| Crystal | Space group | Case | Method | Remark | ω_max(Γ) [cm-1] |
|---|---|---|---|---|---|
| zinc-blende CoN | - | - | PET-OMat-S (machine-learned potential) | without LO-TO splitting | 575 |
| HfZr2 | P6/mmm | ε_biax = -1.5% in the (0001) plane | HSE03 | without LO-TO splitting | 163 |